Simulation summary

O vacancy–N complex near the amorphous Al2O3/bixbyite In2O3(001) interface, depth into In2O3 (bixbyite) from interface 1: 2.4 Å; r2SCAN (remark: one site in one model; a metastable level in HSE06; the defect moves or rebonds away from this site; includes a wider rearrangement of the stack; an unsure charge correction; the same calculation in HSE06 missed its lab check); transition level above valence band of bixbyite In2O3 (+4/+3): 1.41 eV